DFT results

We ran CCSD(T) at the basis limit on the insertion channel of the SiCl<sub>2</sub> + H<sub>3</sub>Si-Cl reaction and found that its binding energy of the complex is 14.97 kJ/mol, its insertion barrier is 49.36 kJ/mol and its reaction energy is -146.61 kJ/mol.

We ran PET-MAD (a learned potential) on oxygen adsorbed on Al(111) strained by -4.8% and found that its O adsorption energy at 1/4 ML is -5.34 eV, its O adsorption energy from 1/4 to 1/2 ML is -5.33 eV, its O adsorption energy from 1/2 to 1 ML is -5.52 eV and its upright O vibration at 1/4 ML is 446 cm⁻¹.

When a Σ3 (110) twist grain boundary in Mo with O at interstitial site 1 is calculated with LDA (Quantum ESPRESSO, on a learned potential's structure, mesh ang: 40), the segregation energy per defect is -1.41 eV and the boundary energy is -0.456 J/m².

We ran a tunnelling model on HSE06+SOC on substitutional Se on Si site 1, coordinated by 2 Ti and 4 Si, on the film side of the interface between Si and amorphous Ti<sub>0.50</sub>Si<sub>0.50</sub> (wide sample 2) and found that its log10 of the contact resistivity in Ω cm² is -9.24.

When Mo Σ3(110) twist GB with B_i (site 1) + B_i (site 2) is calculated with DFT (r2SCAN), the segregation energy per defect is -1.38 eV, the boundary energy is -1.39 J/m², the excess volume is 0.551 Å and the specific resistance is 1.154 fΩ m².

When C substituting for Ge in plane 4 (site 3, 2 Ge and 2 Si neighbors) at the a-Ti<sub>0.50</sub>(Si,Ge)0.50/Si<sub>0.5</sub>Ge<sub>0.5</sub> interface, sample 1 is calculated with DFT (r2SCAN), the volume added by the dopant is -16.5 Å³, the energy left once the dopant is taken out is 0.0016 eV and the volume change left once the dopant is taken out, in size is 0.013 Å³.

We ran OrbMol (a learned potential, on PBE0 structures) on the reaction between HF and the H<sub>2</sub>Si group in an H-passivated Si<sub>4</sub>O<sub>4</sub> ring cluster and found that its barrier is 0.703 eV and its reaction energy is -0.405 eV.

We ran PET-MAD (a learned potential) on an elementary boron diffusion step at +5.0% applied strain via Ge–N–Si²⁺ across site 14 in model A of the Si(001)–SiO<sub>2</sub> boundary (substitutional Ge and N at Si²⁺ and O positions respectively, 142° Si–O–Si angle) and found that its energy change in the hop is 0.555 eV and its migration barrier is 2.00 eV.

When the monolayer Re/Ru(0001) surface with adsorbed oxygen is calculated with r2SCAN (our DFT code, four layers), the O adsorption energy at 1/4 ML is -3.58 eV, the O adsorption energy from 1/4 to 1/2 ML is -3.50 eV, the O adsorption energy from 1/2 to 1 ML is -3.22 eV and the change in work function at 1/4 ML is -0.08 eV.

We ran a tunnelling model on r2SCAN (VASP, relaxed, spin orbit: False) on substitutional In on Si site 2 of plane 2, with 4 Si nearest neighbors, in sample 4 of an amorphous Ti<sub>0.33</sub>Si<sub>0.67</sub> contact to Si and found that its log10 of the contact resistivity in Ω cm² is -9.25.

When a Ru (10-14) grain boundary with interstitial C at sites 1 and 2 and substitutional O at the tight site is calculated with PET-MAD (a learned potential), the segregation energy per defect is -1.11 eV, the boundary energy is -0.366 J/m² and the excess volume is 0.793 Å.

When the Ir Σ13(320) GB (configuration 2) is calculated with PET-MAD (a learned potential), the boundary energy is 1.74 J/m² and the excess volume is 0.422 Å.

When the boron dopant replacing germanium at film site 10, next to 7 Ti and 1 Ge atoms, in sample 1 of an amorphous Ti<sub>0.50</sub>Ge<sub>0.50</sub> contact to germanium is calculated with PET-MAD (a learned potential, unrelaxed), the segregation energy from the bulk is 0.0929 eV.

When Cu Σ11(332) GB + O_i (site 1) + S_Cu (tight site) is calculated with DFT (r2SCAN), the segregation energy per defect is -0.497 eV and the excess volume is 0.841 Å.

When N hopping along C(for Si⁰)-Ge(for Si³⁺)-S(for O) at a rough Si(001)/SiO2 interface (entry 19: Si-Si 2.35 Å, Si-O-Si 140°) is calculated with PET-MAD (a learned potential), the formation energy relative to the atom in crystalline Si is -0.377 eV and the migration barrier is 1.58 eV.

When the Si⁰–Si²⁺–O diffusion pathway for arsenic at the interface between (001) silicon and SiO<sub>2</sub> (model A, entry 32: Si–Si = 2.36 Å, Si–O–Si = 142°) subjected to -1.2% strain is calculated with PET-MAD (a learned potential), the formation energy relative to the atom in crystalline Si is 3.30 eV and the energy change in the hop is 0.113 eV.

We ran PET-MAD (a learned potential, repeats: 2x2x1) on C migration along the Si⁴⁺-O-Si⁴⁺ bridge in amorphous SiO<sub>2</sub> (model C, bridge 42, Si-O-Si angle 155°) and found that its formation energy relative to the atom in crystalline Si is 3.47 eV and its migration barrier is 1.18 eV.

When the insertion of GaH into H3Si-OH is calculated with OrbMol (a learned potential, on PBE0 structures), the binding energy of the complex is 7.70 kJ/mol, the insertion barrier is 75.77 kJ/mol and the reaction energy is -46.20 kJ/mol.

We ran PET-MAD (a learned potential) on oxygen on Mo_ML/Ru/W(110) and found that its O adsorption energy at 1/4 ML is -6.00 eV, its O adsorption energy from 1/4 to 1/2 ML is -5.04 eV, its O adsorption energy from 1/2 to 1 ML is -4.42 eV and its upright O vibration at 1/4 ML is 481 cm⁻¹.

We ran RPA (GPAW) on oxygen on Pt_ML/Ag/Au(111) and found that its O adsorption energy at 1/4 ML is -1.57 eV, its O adsorption energy from 1/4 to 1/2 ML is -0.802 eV and its O adsorption energy from 1/2 to 1 ML is 0.475 eV.

We ran r2SCAN (VASP, relaxed) on S at film void site 3 (neighbors Ti ×3, Ge ×3, Si ×2) in a-Ti<sub>0.50</sub>(Si,Ge)0.50/Si<sub>0.5</sub>Ge<sub>0.5</sub> contact stack sample #5 and found that its segregation energy from the bulk is -3.12 eV, its shift of the electron barrier is 0.0303 eV and its volume added by the dopant is 10.6 Å³.

We ran r2SCAN (CP2K, on a learned potential's structure) on P making the Si(0)-Si(+3)-O diffusion jump at the (111)-oriented Si/SiO<sub>2</sub> boundary strained by -7.0% (total charge -1, structural model A, entry no. 13: 2.34 Å Si-Si bond, 133° Si-O-Si angle) and found that its formation energy relative to the atom in crystalline Si and a host with the same charge is 1.08 eV and its energy change in the hop is 2.97 eV.

We ran PET-MAD (a learned potential) on O<sub>ads</sub> on Os(0001) covered with one monolayer of Pd (strain = +2%) and found that its O adsorption energy at 1/4 ML is -1.91 eV, its O adsorption energy from 1/4 to 1/2 ML is -1.29 eV, its O adsorption energy from 1/2 to 1 ML is -0.145 eV and its upright O vibration at 1/4 ML is 435 cm⁻¹.

When Ga substituting for Si in atomic plane 2 of the interface between amorphous Ti<sub>0.33</sub>(Si,Ge)0.67 and Si<sub>0.5</sub>Ge<sub>0.5</sub> (site 1, coordinated by 2 Ge and 2 Si, sample 2) is calculated with PET-MAD (a learned potential, unrelaxed), the segregation energy from the bulk is 0.166 eV.